## low-density non-crystalline InGaZnO4 (mass density 5.24 g/cm³), O atom (bonded to 2 Ga and 1 Zn; 3.60 Å from the defect) at interstitial H (charge -1; as H on metal; nearest metals In at 1.7 Å, Ga at 2.7 Å, Zn at 3.0 Å, Zn at 3.3 Å and Ga at 3.5 Å)
HSE06 on r2SCAN geometries results
remark: such values missed their lab check; a learned potential made the glass; usually not the lowest form at this charge
quadrupole coupling C_Q of ¹⁷O: 6.79 MHz